First-principles data

Q: What does r2SCAN+rVV10 give for (2×1)-reconstructed Ge(100) with one H on every dimer atom after H→F exchange of 3.1 per nm² (periodic surface cell, 1.28 nm² in area)?
A: The number of broken back bonds in the cell is 0.

Q: What does r2SCAN+rVV10 give for H-passivated 4H-SiC(0001̄), one H per surface C, after H→Br exchange of 6.1 atoms per nm² (periodic surface cell, 0.98 nm² in area) (remark: on the hexagonally stacked one of this polytype's two terraces)?
A: The number of broken back bonds in the cell is 0.

Task: estimate the r2SCAN+rVV10 result for HF-adsorbed rutile GeO₂(110) (surface density 2.8 HF nm⁻², no preadsorbed species) (periodic surface cell, 1.07 nm² in area) (remark: sensitive to the slab's thickness).
Answer: number of broken back bonds in the cell 0

Q: What does r2SCAN+rVV10 give for initially clean α-Al₂O₃(11̄02) after 1:2 replacement of oxygen by fluorine (6.6 O nm⁻² replaced) (periodic surface cell, 1.22 nm² in area) (remark: a rebuilt layer, which a real surface needn't reach)?
A: The number of broken back bonds in the cell is 3.

Q: What does r2SCAN+rVV10 give for the clean RuAl(110) surface after uptake of 12.0 O atoms/nm² (periodic surface cell, 1.00 nm² in area) (remark: a rebuilt layer, which a real surface needn't reach; r2SCAN+rVV10's magnetism here may be an artefact)?
A: The number of broken back bonds in the cell is 67.

Task: estimate the r2SCAN+rVV10 result for initially clean W(110) after adsorption of 14.2 S atoms per nm² (periodic surface cell, 0.85 nm² in area) (remark: a rebuilt layer, which a real surface needn't reach).
Answer: number of broken back bonds in the cell 6

Task: estimate the r2SCAN+rVV10 result for the (010) surface of α-MoO₃ with 5.4 HBr per nm² adsorbed on the clean surface (periodic surface cell, 1.29 nm² in area) (remark: a rebuilt layer, which a real surface needn't reach; the slab may be too thin).
Answer: number of broken back bonds in the cell 7

Q: What does r2SCAN+rVV10 give for initially bare Ru(10-10), after adsorbing 4.4 Br per nm² (0.92 nm² cell) (remark: r2SCAN+rVV10's magnetism here may be an artefact)?
A: The number of broken back bonds in the cell is 0.